Simulation summary

The neutral point defect W(Be) (site 2 of 2) in C14 Be2W (No. 194) (beryllium-rich, 36 atoms/cell) was studied in PBEsol, where its formation energy equals 4.46 eV.
Within optPBE-vdW, the neutral point defect C(i) in tetragonal Hf4ZrCN4 (No. 107) (50-atom cell, chemical potentials of the pure elements) (remark: doubtful: it includes the strain energy of another functional's geometry) is found to have a formation energy of 4.39 eV.
A neutral B interstitial in CaRh6Ge3Sb (P-6m2) (33-atom cell, from the pure elements) was studied in r2SCAN+D3(BJ)-ATM+SOC (remark: doubtful: it includes the strain energy of another functional's geometry), where its formation energy equals 1.11 eV.
The neutral point defect V(Co) in tetragonal Co-Pd-Al compound Co2PdAl3 (No. 123) (24-atom cell, chemical potentials of the pure elements) was studied in HSE06 (remark: doubtful: it includes the strain energy of another functional's geometry), where its formation energy equals 1.34 eV.
Within MACE-MPA-0+D3(BJ) (machine-learned potential), a neutral Bi vacancy (site 2 of 4) in Bi4Sb2Se3Te6 (P3m1) (45-atom cell, from the pure elements) is found to have a formation energy of 2.15 eV.
Within MACE-MPA-0 (machine-learned potential), the neutral point defect O(i) in trigonal Sc5AlN6 (scandium aluminum nitride) (No. 164) (48-atom cell, chemical potentials of the pure elements) is found to have a formation energy of 0.84 eV.
The neutral point defect V(Zr) (site 4 of 4) in monoclinic Hf2Zr4TiN7 (hafnium zirconium titanium nitride) (No. 8) (42-atom cell, chemical potentials of the pure elements) was studied in PET-OMat-S (machine-learned potential), where its formation energy equals 2.64 eV.
The neutral point defect Al(i) in hexagonal HfCrAlC (hafnium chromium aluminum carbide) (No. 187) (32-atom cell, chemical potentials of the pure elements) was studied in r2SCAN+rVV10 (remark: doubtful: it includes the strain energy of another functional's geometry), where its formation energy equals 0.76 eV.
The neutral point defect V(Ba) in rhombohedral Ba-Mg compound Ba2Mg17 (No. 166) (barium-rich, 38 atoms/cell) was studied in PBEsol+D3(BJ) (remark: doubtful: it includes the strain energy of another functional's geometry), where its formation energy equals 3.36 eV.
Within TM, a neutral O vacancy (site 4 of 8) in Cd3Ga2HfO8 (Cm) (28-atom cell, from the pure elements) (remark: doubtful: it includes the strain energy of another functional's geometry) is found to have a formation energy of 2.18 eV.
The neutral point defect V(Se) (site 8 of 8) in trigonal ordered PtSe1.6Te0.4 (No. 156) (45-atom cell, chemical potentials of the pure elements) was studied in PET-MAD-S 1.6 (machine-learned potential) (remark: doubtful: it includes the strain energy of another functional's geometry), where its formation energy equals 1.84 eV.
A neutral C interstitial in Ge7Si5C2 (R3m) (42-atom cell, from the pure elements) was studied in r²SCAN, where its formation energy equals 1.98 eV.
Within MACE-MPA-0 (machine-learned potential), the neutral point defect V(Sc) in tetragonal Sc-Ir-In compound ScIr2In (No. 123) (32-atom cell, chemical potentials of the pure elements) is found to have a formation energy of 4.34 eV.
The neutral point defect V(S) (site 2 of 4) in orthorhombic Pb2CdSnS4 (lead cadmium tin sulfide) (No. 25) (32-atom cell, chemical potentials of the pure elements) was studied in PET-OMAD-S (machine-learned potential), where its formation energy equals 2.24 eV.
Within r²SCAN, the neutral point defect O(i) in tetragonal MgZn5O6 (magnesium zinc oxide) (No. 115) (48-atom cell, chemical potentials of the pure elements) is found to have a formation energy of 1.85 eV.
Within HSE06, the neutral point defect V(Rh) in tetragonal CaPdRhGe2 (calcium palladium rhodium germanide) (No. 119) (25-atom cell, chemical potentials of the pure elements) (remark: doubtful: it includes the strain energy of another functional's geometry) is found to have a formation energy of 1.83 eV.